Calculated properties

formula  case  method  remark  transition level above valence band of 4H-SiC (+2/+1) [eV]  transition level above valence band of 4H-SiC (+1/0) [eV]
interstitial O near the interface of SiO2 on the polar faces of 4H-SiC  7.2 Å into the 4H-SiC from interface 1, the Si face, (0001), of 4H-SiC against SiO2, bonded to 1 C + 2 Si at charge +2, bonded to 4 Si at charge -2  r2SCAN  one site in one model; one charge is only metastable; its depth differs with its charge; the same calculation in HSE06 missed its lab check  -0.51  -0.07